According to r2SCAN+rVV10, CaWO4 (calcium tungstate) (space group I41/a) (under an applied pressure of 6 GPa) has a mean electron effective mass of 3.89 electron masses.

According to r2SCAN+D3(BJ)-ATM, HfZrTi2O8 (space group Pmm2) (+4.5% shear strain between [001] and [010]) has a mean electron effective mass of 0.81 electron masses.

At the TASK level, SeTeW (space group P63mc) (+1% [11-20] uniaxial strain) (remark: doubtful) shows a mean electron effective mass of 0.45 electron masses.

According to GGA-PBE, Mg4O8SiSn (space group P2/m) has a mean electron effective mass of 0.35 electron masses.

According to DFT-LDA, PbF2 (space group Fm-3m) has a mean electron effective mass of 0.66 electron masses.

At the r2SCAN meta-GGA level, CsH6KO6Sn (space group R3) shows a mean electron effective mass of 0.43 electron masses.

At the GGA-PBE level, CuKN2Ti (space group P-4m2) shows a mean electron effective mass of 0.87 electron masses.

At the GLLB-SC level, As2BaO8Pb2 (space group P1) shows a mean electron effective mass of 0.56 electron masses.

At the GGA-PBE level, Mn2Ta2O7 (space group Fd-3m) (+0.8% biaxial strain in the (001) plane) (remark: not the ground state) shows a mean electron effective mass of 0.40 electron masses.

According to DFT-LDA, HgMg2S2Se (space group P3m1) has a mean electron effective mass of 0.11 electron masses.

At the PW91 level, KLaHf2O6 (space group P4/mmm) shows a mean electron effective mass of 0.63 electron masses.

According to GLLB-SC, F4MoN2Si (space group Amm2) (remark: doubtful) has a mean electron effective mass of 2.49 electron masses.

According to r2SCAN meta-GGA, CaZn2O3 (space group P3m1) has a mean electron effective mass of 0.32 electron masses.

According to r2SCAN meta-GGA, Mg2O5Zn3 (space group Imm2) (+1% biaxial strain parallel to (001)) has a mean electron effective mass of 0.28 electron masses.

According to GLLB-SC, GeO4Si (space group C2) (+1.6% biaxial strain parallel to (001)) has a mean electron effective mass of 0.65 electron masses.

At the r2SCAN meta-GGA level, AlGaInP3 (space group Cm) (+1.6% biaxial strain parallel to (100)) (remark: doubtful) shows a mean electron effective mass of 0.36 electron masses.

In the lab, Si3N4 (amorphous) shows an electron mass of 0.5 m_e (film, approximate value). At the GFN1-xTB (tight binding) level, β-silicon nitride (space group P63/m) (+1.6% strain along [0001], no Poisson relaxation) shows a mean electron effective mass of 1.33 electron masses.

At the RPBE level, CuBF4 (copper(I) tetrafluoroborate) (space group Cmcm) (fixed NaBF4 cell) shows a mean electron effective mass of 0.68 electron masses.

According to DFT-LDA, Tl2ZnCl4 (thallium tetrachlorozincate) (space group P21) (remark: doubtful: it relaxed to a cell whose proportions differ from the given one's by over 8%) has a mean electron effective mass of 0.52 electron masses.

According to r2SCAN meta-GGA, Ca6P3Br2Cl (space group P31m) has a mean electron effective mass of 0.78 electron masses.

At the PBE+D3(BJ) level, SnGeSi2O8 (space group C2) (+1.6% uniaxial strain along [100]) shows a mean electron effective mass of 0.56 electron masses.

According to GGA-PBEsol, Al2InN5Sc2 (space group R-3m) has a mean electron effective mass of 0.40 electron masses.

At the GGA-PBE level, HfO8TiZr2 (space group P-42m) (+0.75% biaxial strain parallel to (001)) (remark: doubtful) shows a mean electron effective mass of 2.01 electron masses.

According to PBE+D3(BJ), P-gold(I) bromide (-1.2% biaxial strain parallel to (001)) has a mean electron effective mass of 0.65 electron masses.

At the PBEsol+U level, Ca2MnO6Ti (space group Fm-3m) (fixed Sr2TiMnO6 cell) (remark: doubtful) shows a mean electron effective mass of 0.42 electron masses.

According to GGA-PBE, RbSb2 (space group C2/m) (remark: doubtful: the gap is so narrow that the bands may be inverted) has a mean electron effective mass of 0.19 electron masses.

At the GGA-PBEsol level, BBe2F2O3Rb (space group R32) ((0001) biaxial strain, ε∥ = -3.6%, ε⊥ = 0) shows a mean electron effective mass of 0.54 electron masses.

At the GLLB-SC level, Zn2SnGeN4 (space group Pc) shows a mean electron effective mass of 0.13 electron masses.

At the PBE+D3(BJ) level, Ga3InS2Se2 (space group P3m1) (+2% biaxial strain parallel to (0001)) shows a mean electron effective mass of 0.11 electron masses.

According to r2SCAN meta-GGA, CO2 (carbon dioxide) (space group C2/c) has a mean electron effective mass of 0.97 electron masses.

At the PBE+D3 level, BiKO2 (space group R-3m) (under an applied pressure of 5 GPa) shows a mean electron effective mass of 0.32 electron masses.

At the GGA-PBEsol level, Cd2ZnS2Se (space group Imm2) (+3% uniaxial strain along [100], other dimensions held) shows a mean electron effective mass of 0.10 electron masses.